The reaction Ge-Ge + HCl → Ge-Cl + H-Ge of one molecule with one Ge-Ge bond in amorphous GeSe (at one 2.58 Å bond picked for a low transition state, with the attacked Ge bonded to 3 Se and 1 Ge, and the leaving Ge to 1 Se and 2 Ge at angles of 93° and 97° to the bond, in the product) was studied in r2SCAN+rVV10 (remark: a learned potential made the glass; the attacked bond doesn't fully break), where its distance from the attacked Ge to the leaving Ge equals 2.49 Å, its distance from the attacked Ge to the molecule's Cl equals 2.32 Å, its distance from the molecule's Cl to the transferred H equals 2.88 Å and its distance from the leaving Ge to the transferred H equals 1.54 Å.